Calculated properties

Compound; Space group; Case; Method; Average Poisson strain [%]
NaYBi6; No. 123; under uniaxial strain of +2.25% in the [001] direction; DFT-PBEsol; -0.908
CoPd; No. 156; under uniaxial strain of -2.4% in the [0001] direction; DFT-PBE; 0.715
AlB2-type hafnium diboride; No. 191; under uniaxial strain of -3% in the [0001] direction; DFT-PBEsol; 0.635
ordered ZnSe0.4Te0.6; No. 119; under uniaxial strain of +3% in the [001] direction; DFT-PBE; -1.012
HgZnSSe; R3m; +2% uniaxial strain along [0001]; DFT-PBEsol; -0.603
ScInB2O6; No. 148; under uniaxial strain of -2.4% in the [1-100] direction; DFT-PBEsol; 0.874
ordered Mg0.5Cd0.5Te; No. 115; under uniaxial strain of +2.4% in the [001] direction; DFT-PBEsol; -0.943
layered perovskite dipotassium manganese tetrafluoride; -; under uniaxial strain of -1.5% in the [110] direction; DFT-PBEsol; 0.517